1. Rb2Sc2ZrS6 (C2/m): r2SCAN+rVV10 m_e* along b 0.60 m_0, electron effective mass at 2° from the a axis 0.67 m_0, m_e* (2° from c*) 1.8 m_0
2. ZrIBr (P21/m): r2SCAN+rVV10 m_e* along b 0.37 m_0, electron effective mass at 19° from [10−1] 1.2 m_0, electron effective mass at 15° from [101] 4.9 m_0
3. C8H6N2 (P212121): r2SCAN+rVV10 m_e* along b 5.4 m_0, effective electron mass in the a direction 31 m_0, electron effective mass along the c axis 44 m_0
4. ordered SnSe0.5S1.5 (R-3m): r2SCAN+rVV10 conduction-band effective mass parallel to the ab plane 0.36 m_0, electron effective mass along the c axis 0.59 m_0
5. Ga2SeS2 (Imm2): DFT-r2SCAN effective electron mass in the a direction 0.19 m_0, electron effective mass along the c axis 0.24 m_0, m_e* along b 0.36 m_0
6. Sr3In2O6 (I4/mmm): DFT-r2SCAN conduction-band effective mass parallel to the ab plane 0.29 m_0, electron effective mass along the c axis 0.67 m_0
7. potassium strontium zinc hydride K2SrZn2H8 (R-3m): DFT-r2SCAN conduction-band effective mass parallel to the ab plane 0.63 m_0, electron effective mass along the c axis 2.2 m_0
8. SrZnGe2O6 (C2/c): DFT-r2SCAN effective electron mass at 4° to the c direction 0.34 m_0, m_e* perpendicular to that axis 0.42 m_0
9. LaGdCu2O2Se2 (P4mm): DFT-r2SCAN conduction-band effective mass parallel to the ab plane 0.32 m_0, electron effective mass along the c axis 0.54 m_0
10. potassium zirconium tungsten oxide K2ZrW3O12 (R-3m): DFT-r2SCAN conduction-band effective mass parallel to the ab plane 1.1 m_0
11. graţianite (Bi2MnS4): DFT-r2SCAN m_e* along b 0.23 m_0, electron effective mass along the c axis 0.41 m_0, electron effective mass perpendicular to the bc plane 1.7 m_0
12. CsZn2(BO3)Cl2 (R32): DFT-r2SCAN conduction-band effective mass parallel to the ab plane 0.48 m_0, electron effective mass along the c axis 0.54 m_0
13. C4H10N10O8P2Zn3 (C2/c): r2SCAN+rVV10 effective electron mass at 16° to the c direction 0.67 m_0, m_e* along b 0.89 m_0, electron effective mass at 16° from the normal to the bc plane 0.94 m_0
14. Bi(TeO3)I (P21/c): r2SCAN+rVV10 m_e* along b 0.55 m_0, effective mass of electrons along the ab-plane normal 0.95 m_0, effective electron mass in the a direction 3.4 m_0
15. manganese phosphorus triselenide (MnPSe3) (R-3): r2SCAN+rVV10 conduction-band effective mass parallel to the ab plane 0.73 m_0
16. Mg(OH)Cl (P63mc): r2SCAN+rVV10 conduction-band effective mass parallel to the ab plane 0.45 m_0, electron effective mass along the c axis 0.36 m_0